1. vacant O site in low-density amorphous InGaZnO4 (mass density 5.24 g/cm³), 168-atom sample no. 3: HSE06 (relaxed in HSE06) (remark: a learned potential made the glass; not checked against measurements; the RPA puts such levels lower in energy; corrected for the glass's own relaxation) thermodynamic (+2/0) level measured downwards from the conduction band minimum, with the site optimized separately for each charge state -0.09 eV